Simulation summary

rhombohedral KNbO3 [R3m] by DD-PBE0 on r2SCAN+rVV10 geometries (remark: one mode may be slightly unstable) => computed band gap 3.73 eV
clean W(110) surface, tetrakis(dimethylamido)hafnium adsorbed on a full inhibitor layer of butylamine (bound by BuNH2 → C4H10N* + ½ H2; 6.1 per nm²), surface cell area 1.48 nm² by r2SCAN+rVV10 (remark: not checked against measurements) => energy change on adsorption of the intact molecule (negative if bound) -0.60 eV
non-crystalline SiCN hydrogenated to 39 at.% H (cell formula Si$_{36}$N$_{22}$C$_{28}$H$_{54}$), one NH3 molecule, TS, bottleneck of a single cell, ring of 12 Si + 5 C + 7 N, center 1.38 Å from nearest unperturbed host atom, min. contact H–H 1.83 Å by r2SCAN+rVV10 (remark: the glass is a bond-switching model; a lower path may be missing) => QTAIM charge of the molecule 0.00 e, length of the molecule's longest bond 1.018 angstrom, maximum atomic displacement of the glass 1.14 angstrom, glass-network distortion energy ΔE$_{dist}$ 0.75 eV
H loss from CH$_2$CHCHC* to give CHCHCHC* and H* on the Si-terminated (210) facet of TiSi (axis convention b < c < a) by rev-vdW-DF2 (remark: not checked against measurements) => reaction energy with each species adsorbed separately -0.40 eV
bare (10$\bar{1}$0) face of AlN, N atom (bonded to 2 H and C, and to Al of the surface; donating an H bond to N) of intact adsorbed aniline, areal coverage of 1.08 per square nanometer by PBEsol ΔSCF on r2SCAN+rVV10 geometries (remark: its lab check passed, but had no case like this) => N 1s core-electron binding energy (CEBE) from the adsorbate-free substrate's vacuum level on a scale anchored to one measured line 405.75 eV, N 1s BE shift from the substrate signal 4.39 eV
NH$_2$CH$_2$CH$_2$NH* → NH$_2$CH$_2$CH$_2$N* + H* on Al/Ni-terminated NiAl(110) by optB88-vdW//rev-vdW-DF2 (remark: not checked against measurements) => reaction energy with each species adsorbed separately -0.19 eV
the aqueous cleavage of the Ge-Sn bond of GeH3-SnH3 (a cluster model of GeSn) by HF2⁻, 3 further explicit waters, etchant at 1 mol/L, direct path with no adduct by ωB97M-V/SMD//B3LYP-D4 (remark: this method missed its lab check) => E$_{el}$(reactant complex) − E$_{el}$(separated reactants) -19.9 kJ/mol, electronic energy of the first intermediate relative to the separated reactants (with the bond broken and a new group on the center) 57.2 kJ/mol, electronic energy of the second intermediate (bond cleaved, new group on the central atom) relative to the separated reactants 61.5 kJ/mol, electronic energy of the third saddle point (H transfer) relative to the separated-reactant limit 81.3 kJ/mol, electronic energy change from the isolated reactants to the product complex -10.0 kJ/mol
aqueous cleavage of the Si-H bond of SiH-H on an edge of a ten-atom cage cut from silicon and capped with H, as on a (100) face (a cluster model of silicon) by F⁻, associative attack at 1 molar etchant, with 3 more water molecules included explicitly by ωB97M-V/SMD//B3LYP-D4 (remark: this method missed its lab check; the change with temperature is unreliable) => Gibbs free energy barrier at 80 °C (largest rise from the reactants or any preceding minimum) 129.4 kJ/mol, base-10 logarithm of the per-bond Eyring rate in s⁻¹ at 80 °C and an etchant concentration of 1 mol L⁻¹ -6.3